Formula, Space group, System, Method, D(E) averaged from about 0.4 eV below to about 0.4 eV above EF [states/eV per atom]
ThFe2Ge2, I4/mmm, "Si substituting for Ge, 1 in 10", OFR2, 0.739
tetragonal LaRuIn₅, P4/mmm, -, DFT-HSE06, 0.343
monoclinic Ti₂Ni₃Si₄, P2₁/c, "substitutional Hf impurity at the Ti site (Hf_Ti), 1 in 8", r2SCAN+SOC, 0.428
hexagonal Ti₂PtPdGa₂, P6̄m2, "substitutional Hg impurity at the Ga site (Hg_Ga) (next to 3 Pd, 2 Pt and 6 Ti), 25% Hg", PBEsol+SOC, 0.643